Computed values

When La8CoRh3 [R-3m] is calculated with DFT-r2SCAN, the closest La–Co contact distance is 2.79 Å and the closest La–Rh contact distance is 2.85 Å.
We ran DFT-r2SCAN on HfRh8 [I4/mmm] and found that its Rh–Rh nearest-neighbor distance is 2.70 Å and its closest Hf–Rh contact distance is 2.74 Å.